DFT results

* Co diffusing along the (11-22)[1-100] STGB of hcp Ru: DFT-PBEsol (remark: the same calculation in r2SCAN missed its lab check) segregation energy from its most stable site in bulk Ru (negative if bound) -0.10 eV